Computed values

Formula, Case, Method, Remark, Result
a-Si₃N₄ with 4.3 NH₂/nm² and 4.3 NH/nm², "reaction Mo(MeCp)(CO)2(NO) → Mo(MeCp)(CO)(NO)* + CO (Mo(MeCp)(CO)2(NO) = dicarbonyl(methylcyclopentadienyl)(nitrosyl)molybdenum) at a full inhibitor layer of acetic acid (bound by AcOH + NH2* → C2H3O2* + NH3; 4.3 per nm²), less one molecule per cell,, 1.16 nm² cell, gas at 10 Pa", transition-state theory on ωB97M-V//r2SCAN+rVV10, not checked against measurements; its edge-sharing tetrahedra may be unusually reactive; one patch of a glass that a learned potential made; the slab has a lower form; with estimated vibrations, "log10 of the first-order rate constant for reaction of the adsorbed species, in s⁻¹, at 250 °C -4.3"
H interstitial in amorphous In-Ga-Zn-O (In:Ga:Zn = 2:1:2), mean over O sites bonded to 2 In + 1 Ga, r²SCAN, a learned potential made the glass; not checked against measurements, ΔE_site relative to the average oxygen site (charge +1) 0.04 eV
"m-phase ZrO₂ (P21/c), Sn dopant at 6.25% of cation sites, non-charge-compensated O vacancies at 1.56% of O sites", "stress-free, one quasi-random Zr30Sn2O63 cell", r2SCAN+rVV10, -, average effective coordination number of Sn 5.5; mean bond length of tin atoms 2.174 angstrom; average effective coordination number of Zr 6.6; mean bond length of zirconium atoms 2.139 angstrom; average effective coordination number of O 3.4; mean bond length of oxygen atoms 2.140 angstrom
amorphous InGaZnO4, "H atom (neighbours Ga at 1.59 Å (which has 3 O), Ga at 1.82 Å (4 O); nearest O at 2.44 and 2.50 Å; H at 2.21 Å) at an O vacancy holding two H (charge 0; as two H on metals; the missing O was bonded to 1 In and 2 Ga; nearest metals Ga at 2.0 Å, Ga at 2.0 Å, In at 2.4 Å, Zn at 2.9 Å and Zn at 3.0 Å)", r²SCAN, "such values missed their lab check, which had only other elements; a learned potential made the glass", electric quadrupole coupling constant C_Q of the ²H nucleus 0.091 MHz; EFG asymmetry parameter η 0.12
gas-phase dissociation AlMe2(SiH3) → AlMe2 + SiH3, -, r2SCAN-D4//ωB97X-D3(BJ), not checked against measurements, energy required to break the bond at T = 0 K 2.80 eV
H_i near the a-HfO₂/a-InGa₃Zn₂O₈ interface, "0.9 Å into the amorphous InGa3Zn2O8 from interface 1, bonded to 1 O at charge +1, bonded to 1 O at charge -1", HSE, "one site in one model; one charge is only metastable; includes a wider rearrangement of the stack; the H stays a proton, with its electrons on the stack's own atoms; this method missed its lab check", "Fermi level above the amorphous HfO₂ VBM at which charge states +1 and -1 have equal formation energy 3.43 eV; trap depth below the conduction band of amorphous HfO₂, +1/-1 transition 2.13 eV"
baddeleyite (ZrO₂), "V(O)–C(O) complex, charge +1, spin 1/2, on the O site with 4 Zr at a mean 2.21 Å and the O site with 3 Zr at a mean 2.09 Å, about C1 symmetry, nucleus: O with 4 Zr at 2.14 to 2.34 Å, 2.67 Å from the atom with the most spin", HSE, this charge is never the stable one, principal component of A(¹⁷O) with the smallest absolute value -17.1 MHz; ¹⁷O HFC principal value A_ii (second largest in magnitude) -17.4 MHz; ¹⁷O principal hyperfine coupling constant (largest in magnitude) -46.7 MHz; core correction A_1c to the ¹⁷O Fermi-contact hyperfine coupling 7.88 MHz
pair of neutral C and Mg atoms in vacuum, "lowest electronic state found, classical scattering by the repulsive part of the potential, Mg striking C at rest, by laboratory energy", scalar-relativistic r2SCAN, not checked against measurements, nuclear stopping cross-section ε_n at an incident energy of 302 eV 226 eV Å²; nuclear stopping cross-section ε_n at an incident energy of 907 eV 333 eV Å²; nuclear stopping cross-section ε_n at an incident energy of 3024 eV 453 eV Å²; nuclear stopping cross-section ε_n at an incident energy of 9071 eV 465 eV Å²